At the HSE06 level, the point defect Bi_Cd in Mg3CdTe4 (P-43m, cubic) (an ordered alloy) shows a closest bismuth–tellurium distance, charge state +1 of 3.00 Å, a magnitude of the Bi displacement from its lattice site for defect charge +1 of 0.01 Å, a closest bismuth–tellurium distance, charge state 0 of 2.98 Å, a magnitude of the Bi displacement from its lattice site for defect charge 0 of 0.79 Å, a closest bismuth–tellurium distance, charge state -1 of 3.04 Å and a magnitude of the Bi displacement from its lattice site for defect charge -1 of 1.07 Å.